Calculated properties

At the rev-vdW-DF2 level, CH2NH adsorbed on Mo/N-terminated β-Mo2N(001) (remark: this method missed its lab check on binding energies) shows a G_ads (harmonic), 10 Pa, 200 °C of -1.23 eV, a G_ads (harmonic), 10 Pa, 300 °C of -0.95 eV and a G_ads (harmonic), 10 Pa, 400 °C of -0.68 eV.
At the r²SCAN level, an O atom (bonded to 1 In and 2 Ga; 3.05 Å from the defect) at an O vacancy (charge 0; the missing O was bonded to 3 In; nearest metals In at 1.7 Å, In at 1.8 Å, In at 2.2 Å, In at 3.2 Å and Ga at 3.6 Å) in amorphous InGaZnO_x (In/Ga/Zn molar ratio 3/1/1) (remark: such values missed their lab check; a learned potential made the glass) shows an electric quadrupole coupling constant C_Q of the O-17 nucleus of 3.61 MHz and an asymmetry η_Q of the quadrupole coupling tensor of 0.65.
According to r²SCAN, the (Nᵢ + Nᵢ) complex in gallium nitride GaN (q = 0) (remark: such values missed their lab check) has an initial-state N 1s core-level binding-energy shift relative to the perfect crystal (single atom 3.1 Å from the defect center, lower value of the 2 inequivalent sites at that distance) of -0.35 eV, an initial-state N 1s core-level binding energy shift relative to the pristine crystal for an atom 3.1 Å from the defect center (higher value of 2 inequivalent site types at that distance) of 0.19 eV and a N 1s E_B(defective) − E_B(pristine) in the initial-state picture for an atom 3.3 Å from the defect centre of -0.17 eV.
At the r²SCAN level, the (Vac_O + Vac_O) complex in monoclinic HfO₂ (space group #14) (O site (4 × Hf, 2.14–2.25 Å), q = 0) (remark: the vacancy's electrons may be shared out unevenly) shows an O Bader charge averaged over 2 atoms located 3.6 Å from the center of the defect of -1.30 e and an O Bader charge averaged over 2 atoms located 3.8 Å from the center of the defect of -1.37 e.